Formula & Symmetry & System & Functional & Remark & Debye temperature (elastic) [K] & expt. \\
\hline
ordered Cd0.75Zn0.25Se & R3m, #160 & - & HSE06 & - & 203.7 & - \\
TiNi5 & P63/mmc & - & MEAM (force field) & - & 419.9 & - \\
antiferroelectric potassium cyanide & - & - & LDA & - & 243.7 & KCN (NaCl type, Fm-3m): Debye temperature 123 K (from elastic constants) \\
F4La2SrTe2 & I4/mmm, #139 & - & r²SCAN & - & 302.6 & - \\
Y2Co5P2 & P4/mmm & - & PBEsol & - & 476.7 & - \\
Pt3Rh & Pmmn, #59 & - & PBEsol & - & 278.2 & - \\
Mo8TaW2 & C2/m, #12 & - & PBEsol & - & 425.0 & - \\
CdCu2I4 & I-42m, #121 & - & GFN1-xTB (tight binding) & - & 147.6 & - \\
Au3O6Sc & P-1, #2 & - & r²SCAN & - & 296.3 & - \\
ordered Mg0.5Cd0.5 & R-3m, #166 & - & MACE-MPA-0 (machine-learned potential) & - & 173.9 & - \\
HfPtGe & Pnma & on the lattice of WPtGe & PBEsol & - & 334.7 & - \\
AgSbZr & Pnma, #62 & - & r²SCAN & - & 245.8 & - \\
Fe3Pb & P4mm, #99 & - & MACE-MPA-0 (machine-learned potential) & not the ground state; doubtful & 300.1 & - \\
SV2Zr & Cmcm, #63 & - & PBEsol & - & 552.8 & - \\
HgZn6Se7 & R3m & - & r²SCAN & - & 249.0 & - \\
LaRbSe2 & R-3m, #166 & in the RbLaS2 lattice & r²SCAN & - & 235.2 & - \\
CoHfRuZr & F-43m, #216 & - & PBEsol & - & 326.5 & - \\
GeSiTi3 & Cmcm, #63 & - & HSE06 & - & 464.7 & - \\
Ba3Ga2Ge2 & Immm, #71 & - & HSE06 & - & 226.6 & - \\
Cu2SnTe3 & Imm2, #44 & under 2 GPa & r²SCAN & - & 213.7 & - \\
AlN6Sc4Y & P3m1, #156 & - & r²SCAN & - & 820.1 & - \\
HfO4Pt & Cmmm, #65 & - & PBEsol & - & 425.1 & - \\
ZrPtAu7 & Imm2 & - & r²SCAN & - & 133.2 & - \\
Mg2N3Nb & C2/c, #15 & - & PBEsol & - & 595.1 & - \\